Calculated properties

Compound & Space group & Theory & RPA heat of formation per unit mass [kJ/g] \\
\hline
LaIr2Al3 & Cmcm & derived from the RPA on formation and cohesion (on r2SCAN's orbitals) & 0.814 \\